Computed values

Within MACE-MPA-0 (machine-learned potential), a substitutional Sn impurity at the Ti site (Sn$_{\mathrm{Ti}}$) in a sheet of TaZrTiSe$_{6}$ (1 of 4 replaced) is found to have a substitutional energy of 2.69 eV.
A substitutional Zn impurity at the Bi site (Zn$_{\mathrm{Bi}}$) (site 2 of 2) in GeBi$_{4}$Se$_{7}$ in #164 (1 of 12 replaced) was studied in DFT-HSE06, where its calculated maximum gap around the Fermi energy equals 0.711 eV and its calculated energy gap between occupied and unoccupied states equals 0.000 eV.